First-principles data

With r2SCAN+rVV10, we obtain for tetragonal BiOI(001)/tetragonal LaOF(001) an interfacial work of separation of 0.484 J m⁻², a minimum atom–atom distance between film and substrate of 3.33 Å and an interfacial dipole of -0.415 eV.
With r2SCAN+rVV10, we obtain for Nb(110) on top of Al2O3(0001) (corundum type) (remark: this method failed a lab check: a work of adhesion's change between two substrates) an interfacial work of separation of 1.74 J m⁻², an adhesion work (no more than twice the surface energy of the metal) of 1.74 J m⁻² and a contact angle (CA) of 107 degrees.
With r2SCAN+rVV10, we obtain for Fm-3m Cu(100) on P4/nmm PrOI(001) (remark: this method failed a lab check: work of separation) an interfacial work of separation of 0.424 J m⁻².
With r2SCAN+rVV10, we obtain for body-centered cubic Nb(111)/monoclinic Y2SiO5(11-1), coincidence cell 2 (remark: this method failed a lab check: work of separation) an interfacial work of separation of 1.83 J m⁻².
With r2SCAN+rVV10, we obtain for α-SrBr2(001)/cubic GaAs(110) an interfacial work of separation of 0.345 J m⁻², a minimum atom–atom distance between film and substrate of 2.48 Å and an interfacial dipole of 0.0407 eV.
With r2SCAN+rVV10, we obtain for hexagonal Ta4AlC3(0001)/cubic LiZn(111) an interfacial work of separation of 2.52 J m⁻², a minimum atom–atom distance between film and substrate of 2.66 Å and a contact potential difference Φ(Ta4AlC3) − Φ(LiZn) of 1.96 eV.
With r2SCAN+rVV10, we obtain for hexagonal Ti2AlC(0001)/orthorhombic Ag3PSe4(010) (remark: this method failed a lab check: work of separation) an interfacial work of separation of 3.60 J m⁻².
With r2SCAN+rVV10, we obtain for tetragonal FePd(100)/orthorhombic Pd3S(001) an interfacial work of separation of 3.48 J m⁻², a minimum atom–atom distance between film and substrate of 2.52 Å and a contact potential difference Φ(FePd) − Φ(Pd3S) of -0.471 eV.